Simulation summary

Within r2SCAN meta-GGA, Nb3Se2 (I4/mmm) is found to have a plasma frequency along the a axis of 5.0 eV and a plasma energy along the c axis of 1.0 eV. TiTe2 (R-3m) was studied in r2SCAN meta-GGA, where its Drude plasma frequency equals 2.4 eV, its root-mean-square Fermi velocity equals 0.39 ×10⁶ m/s, its Allen–Dynes logarithmically averaged phonon energy equals 13 meV, its Allen–Dynes root-mean-square phonon frequency ω2 equals 16 meV, its electron-phonon coupling constant λ times mean square phonon energy equals 84 meV² and its phonon energy at 50% of the integrated e-ph coupling strength λ equals 14 meV. Within r2SCAN meta-GGA, Ti3N (R-3c) is found to have a Drude plasma frequency of 2.8 eV, a root-mean-square Fermi velocity of 0.23 ×10⁶ m/s, an Allen–Dynes logarithmically averaged phonon energy of 27 meV, an Allen–Dynes root-mean-square phonon frequency ω2 of 33 meV, an electron-phonon coupling constant λ times mean square phonon energy of 630 meV² and a phonon energy at 50% of the integrated e-ph coupling strength λ of 26 meV. LaYMg2Ag4 (R-3m) was studied in r2SCAN meta-GGA, where its Drude plasma frequency equals 4.6 eV, its root-mean-square Fermi velocity equals 0.48 ×10⁶ m/s, its Allen–Dynes logarithmically averaged phonon energy equals 6.6 meV, its Allen–Dynes root-mean-square phonon frequency ω2 equals 11 meV, its electron-phonon coupling constant λ times mean square phonon energy equals 84 meV² and its phonon energy at 50% of the integrated e-ph coupling strength λ equals 5.8 meV. Sc2GeSe (R-3m) was studied in r2SCAN meta-GGA, where its Drude plasma frequency equals 2.5 eV, its root-mean-square Fermi velocity equals 0.57 ×10⁶ m/s, its N(EF) for both spins equals 0.15 per eV per atom, its electron-phonon interaction constant λel-ph equals 0.13, its transport EPC parameter equals 0.14 and its phonon energy at 50% of the integrated transport EPC strength λtr equals 28 meV. Ni2YP2 (I4/mmm) was studied in r2SCAN meta-GGA, where its plasma frequency along the a axis equals 4.0 eV and its plasma energy along the c axis equals 4.6 eV. Within r2SCAN meta-GGA, CuNi3Ca2 (R-3m) is found to have a plasma frequency along the a axis of 3.5 eV and a plasma energy along the c axis of 3.9 eV. Within r2SCAN meta-GGA, YNiC2 (Amm2) is found to have a Drude plasma frequency of 3.2 eV, a root-mean-square Fermi velocity of 0.42 ×10⁶ m/s, an Allen–Dynes logarithmically averaged phonon energy of 25 meV, an Allen–Dynes root-mean-square phonon frequency ω2 of 43 meV, an electron-phonon coupling constant λ times mean square phonon energy of 980 meV² and a phonon energy at 50% of the integrated e-ph coupling strength λ of 23 meV. YTe2 (P4/nmm) was studied in PBEsol + spin-orbit coupling, where its Drude plasma frequency equals 4.7 eV, its root-mean-square Fermi velocity equals 1.12 ×10⁶ m/s, its N(EF) for both spins equals 0.19 per eV per atom, its electron-phonon interaction constant λel-ph equals 0.45, its transport EPC parameter equals 0.61 and its phonon energy at 50% of the integrated transport EPC strength λtr equals 10 meV. Within r2SCAN meta-GGA, Ga2Y (P6/mmm) is found to have a plasma frequency along the a axis of 5.0 eV and a plasma energy along the c axis of 4.2 eV. Within r2SCAN meta-GGA, Ru2LaPN (Cmcm) is found to have a plasma frequency along the a axis of 3.0 eV, a plasma energy ħω_p in the b direction of 4.0 eV and a plasma energy along the c axis of 4.0 eV. Within DFT (PBEsol), Zr3P (P4_2/n) is found to have a Drude plasma frequency of 1.7 eV, a root-mean-square Fermi velocity of 0.16 ×10⁶ m/s, a N(EF) for both spins of 0.79 per eV per atom, an electron-phonon interaction constant λel-ph of 0.47, a transport EPC parameter of 0.46 and a phonon energy at 50% of the integrated transport EPC strength λtr of 18 meV. Within r2SCAN meta-GGA, V2GeC (P63/mmc) is found to have a plasma frequency along the a axis of 4.2 eV and a plasma energy along the c axis of 4.0 eV. Zn3Sr5 (P4/mmm) was studied in r2SCAN meta-GGA, where its plasma frequency along the a axis equals 3.9 eV and its plasma energy along the c axis equals 3.6 eV. Within r2SCAN meta-GGA, pyrite-type PdSe2 is found to have a Drude plasma frequency of 3.5 eV, a root-mean-square Fermi velocity of 0.39 ×10⁶ m/s, a N(EF) for both spins of 0.62 per eV per atom, an electron-phonon interaction constant λel-ph of 0.84, a transport EPC parameter of 0.82 and a phonon energy at 50% of the integrated transport EPC strength λtr of 12 meV. B2 BeRh was studied in r2SCAN meta-GGA, where its Drude plasma frequency equals 8.8 eV, its root-mean-square Fermi velocity equals 0.71 ×10⁶ m/s, its N(EF) for both spins equals 0.63 per eV per atom, its electron-phonon interaction constant λel-ph equals 0.36, its transport EPC parameter equals 0.47 and its phonon energy at 50% of the integrated transport EPC strength λtr equals 21 meV. C15 W2Hf (Fd-3m) was studied in r2SCAN meta-GGA, where its Drude plasma frequency equals 4.6 eV, its root-mean-square Fermi velocity equals 0.64 ×10⁶ m/s, its N(EF) for both spins equals 0.36 per eV per atom, its electron-phonon interaction constant λel-ph equals 0.20, its transport EPC parameter equals 0.20 and its phonon energy at 50% of the integrated transport EPC strength λtr equals 18 meV. CuTiSi (Pnma) was studied in r2SCAN meta-GGA, where its Drude plasma frequency equals 2.7 eV, its root-mean-square Fermi velocity equals 0.25 ×10⁶ m/s, its Allen–Dynes logarithmically averaged phonon energy equals 24 meV, its Allen–Dynes root-mean-square phonon frequency ω2 equals 28 meV, its electron-phonon coupling constant λ times mean square phonon energy equals 220 meV² and its phonon energy at 50% of the integrated e-ph coupling strength λ equals 25 meV. PtDyAs (P6_3/mmc) was studied in r2SCAN meta-GGA, where its plasma frequency along the a axis equals 2.7 eV and its plasma energy along the c axis equals 3.5 eV. InPd2La2 (P4/mbm) was studied in r2SCAN meta-GGA, where its plasma frequency along the a axis equals 3.4 eV and its plasma energy along the c axis equals 3.7 eV. Within r2SCAN meta-GGA, Ba2NiSi3 (P-62m) is found to have a plasma frequency along the a axis of 1.4 eV and a plasma energy along the c axis of 4.3 eV. Mn2ScSi2 (I4/mmm) was studied in DFT (PBEsol), where its plasma frequency per spin channel equals 2.1 eV, its N(EF) per spin equals 0.22 per eV per atom, its electron-phonon coupling strength for carriers of either spin equals 0.24 and its λtr (each spin) equals 0.25. Ga3CuLa (I4mm) was studied in r2SCAN meta-GGA, where its plasma frequency along the a axis equals 5.0 eV and its plasma energy along the c axis equals 4.0 eV. Measurements on NbC (Fm-3m) find an electron–phonon coupling constant of 0.72. Within r2SCAN meta-GGA, rocksalt NbC (Fm-3m) is found to have a Drude plasma frequency of 7.7 eV, a root-mean-square Fermi velocity of 0.85 ×10⁶ m/s, a N(EF) for both spins of 0.35 per eV per atom, an electron-phonon interaction constant λel-ph of 1.00, a transport EPC parameter of 1.34 and a phonon energy at 50% of the integrated transport EPC strength λtr of 19 meV.